Calculated properties

At the PBEsol on HSE06 geometries level, Hf on Y's site next to Zr on Y's site in cubic Y2O3 in Ia-3 (charge +1, spin 1/2, on the Y site with 6 O at a mean 2.28 Å and the Y site with 6 O at a mean 2.28 Å, about C1 symmetry, nucleus: O with 1 Zr at 2.26 Å and 3 Y at 2.28 to 2.36 Å, 2.26 Å from the atom with the most spin) shows a ¹⁷O isotropic hyperfine coupling constant of -13.9 MHz, a ¹⁷O anisotropic HFCC A$_{aniso}$ (A∥ = A$_{iso}$ + 2A_aniso) of -1.34 MHz, a C$_Q$(¹⁷O) of -1.58 MHz and a spin density integrated over the atom's Voronoi cell of 0.014 electrons.

According to r2SCAN on HSE06 geometries, C on Al's site next to Hf on Al's site in alpha-Al2O3 in R-3c (charge +1, spin 1/2, about C3 symmetry, nucleus: O with 4 Al at 1.84 to 2.00 Å, 3.86 Å from the atom with the most spin, mean of 3 alike) (remark: this charge is never the stable one; in a test radical the isotropic part was over 25% off the all-electron value) has a ¹⁷O isotropic hyperfine coupling constant of -6.96 MHz and a ¹⁷O anisotropic HFCC A$_{aniso}$ (A∥ = A$_{iso}$ + 2A_aniso) of -0.83 MHz.

According to r2SCAN on HSE06 geometries, a Zn$_{\mathrm{Ge}}$ center in rutile germanium(IV) oxide in P4$_2$/mnm, #136 (charge +1, spin 3/2, about C2h symmetry, nucleus: O with 3 Ge at 1.88 to 1.90 Å, 4.8 Å from the atom with the most spin, mean of 2 alike) (remark: in a test radical the isotropic part was over 25% off the all-electron value) has a ¹⁷O isotropic hyperfine coupling constant of -1.07 MHz and a ¹⁷O anisotropic HFCC A$_{aniso}$ (A∥ = A$_{iso}$ + 2A_aniso) of -0.95 MHz.

At the DD-PBE0 on HSE06 geometries level, Ca$_{\mathrm{Ga}}$-Cl$_{\mathrm{O}}$ in monoclinic gallium sesquioxide (charge +2, spin 1, on the Ga site with 4 O at a mean 1.84 Å and the O site with 3 Ga at a mean 1.91 Å, about C1 symmetry, nucleus: O with 2 Ga at 1.89 to 2.00 Å and 1 Ca at 2.18 Å, with the most spin) shows a ¹⁷O isotropic hyperfine coupling constant of -27.2 MHz, a ¹⁷O anisotropic HFCC A$_{aniso}$ (A∥ = A$_{iso}$ + 2A_aniso) of -63.5 MHz, a C$_Q$(¹⁷O) of -13.5 MHz and a spin density integrated over the atom's Voronoi cell of 0.838 electrons.